Computed values

A (001)-oriented surface of monoclinic HfGe (P2_1/m) was studied in the study of adsorption in HSE06+D4 (starting from r2SCAN's structures), where its adsorption energy of hydrogen from HSE06 with the D4 dispersion correction equals -0.14 eV, its adsorption energy of nitrogen from HSE06 with the D4 dispersion correction equals -0.76 eV and its E_ads(H) − E_ads(N) (HSE06+D4) equals 0.62 eV.